| Crystal | Space group | System | Theory | Remark | Result |
|---|---|---|---|---|---|
| CdMgGe$_2$As$_4$ | C2, No. 5 | C2-ordered | SevenNet-l3i5+D3(BJ) (machine-learned potential) | - | highest Gamma-point phonon wavenumber of the calculated cell 287.1 cm-1; relative energy E$_{rel}$ (reference: I$\bar{4}$ ordering) -0.873 meV/atom |
| In$_2$Au$_4$SbBi | Cccm, No. 66 | - | PET-MAD-S 1.6 (machine-learned potential) | - | highest Gamma-point phonon wavenumber of the calculated cell 145.6 cm-1; relative energy E$_{rel}$ (reference: Fmmm ordering) 2.685 meV/atom |
| PdMg$_2$O$_3$ | Immm, No. 71 | - | SevenNet-0 (machine-learned potential) | - | highest Gamma-point phonon wavenumber of the calculated cell 395.3 cm-1 |
| AgSn2InTe4 | Imma | Imma order with 62% unlike pairs | PET-OMAD-S (machine-learned potential) | - | highest Gamma-point phonon wavenumber of the calculated cell 139.9 cm-1; relative energy E$_{rel}$ (reference: P2/m ordering) 20.77 meV/atom |
| PdPtSb$_4$ | Imma, No. 74 | - | PET-MAD-S 1.6 (machine-learned potential) | doubtful: it relaxed to a cell whose proportions differ from the given one's by over 8% | highest Gamma-point phonon wavenumber of the calculated cell 140.4 cm-1; relative energy E$_{rel}$ (reference: P4/mmm ordering) -1.740 meV/atom |
| NbLi$_3$S$_2$Se$_2$ | Cc, No. 9 | Cc configuration, 67% heteroatomic pairs | MACE-MPA-0+D3(BJ) (machine-learned potential) | - | highest Gamma-point phonon wavenumber of the calculated cell 465.2 cm-1 |
| CuFeGe | Cmcm, No. 63 | - | SevenNet-0 (machine-learned potential) | - | highest Gamma-point phonon wavenumber of the calculated cell 209.9 cm-1 |
| Sn$_2$Os$_5$Si | I4/mmm, No. 139 | - | PBEsol | - | highest Gamma-point phonon wavenumber of the calculated cell 302.3 cm-1 |